Formula; Case; Method; Remark; Result
bare Pnma-NiSi(010) (shortest cell edge along b); I atom (bonded to Si) of intact adsorbed SiI4, at a coverage of 0.89/nm²; r2SCAN ΔSCF on r2SCAN+rVV10 geometries; "not checked against measurements; the thin slab distorts; the surface is metastable, as it has a lower form; partly dissociated, with a bond stretched by over 18%; at best metastable, as a reacted form is lower"; I 3d5/2 BE shift, initial-state part (adsorbate-free surface WF added, reference: I bonded to Si in gas-phase SiI4) 0.05 eV
pristine hexagonal La2O3(0001); I atom (bonded to 3 La of the surface) of reacted SiH2I2 (split into H2ISi (on La and O) and I (on La)), at a coverage of 0.83/nm²; r2SCAN ΔSCF on r2SCAN+rVV10 geometries; "not checked against measurements; other products may be lower"; I 3d5/2 binding-energy shift excluding final-state relaxation, relative to I bound to Si in gaseous SiH2I2 -1.85 eV